Calculated properties

Crystal & Space group & Method & Volume [Å³/atom] \\
\hline
Ga2InY2N5 & #107 & DFT-PBEsol & 12.3 \\